| crystal | symmetry | case | functional | remark | result | experimental value |
|---|---|---|---|---|---|---|
| SnGeSSe3 | - | Al_Ge in a sheet, 25% Al doping | WC | doubtful | total spin magnetic moment of the cell 0.004 μB; largest on-site spin moment 0.001 μB | - |
| C14 Al2Hf | P63/mmc, no. 194 | Zr_Hf, 1 in every 12 substituted | GGA-PBEsol | - | substitution energy E_sub -0.29 eV | - |
| ordered Hf0.5Zr0.5O2 | P21/m, no. 11 | neutral V_Hf, supercell of 24 atoms | GGA-PBEsol | - | total spin magnetic moment of the cell 2 μB | - |
| beta-Ga2O3 | C2/m, no. 12 | (100)-oriented surface, 17.9 Å slab | GGA-PBE | - | computed E_gap 2.18 eV | bulk Ga2O3 (β, C2/m): optical gap = 4.7 eV (single crystal, (100) face, UV transmission) |